DFT results

We ran PET-OMAD-S (machine-learned potential) on RhCu (R3̄m, No. 166) (at 12 GPa) and found that its relative enthalpy ΔH vs. the Cmmm polymorph is -103.4 meV atom⁻¹.
We ran r²SCAN+SOC on NbW (Pm3̄m, No. 221) (at 12 GPa) (remark: doubtful: it includes the strain energy of another functional's geometry) and found that its relative enthalpy ΔH vs. the Cmmm polymorph is 11.44 meV atom⁻¹.
When Ta₂S₅ (P2/m, No. 10) (at 3 GPa) is calculated with DFT (LDA) (remark: doubtful: it includes the strain energy of another functional's geometry), the relative enthalpy ΔH vs. the Cmmm polymorph is -0.190 meV atom⁻¹.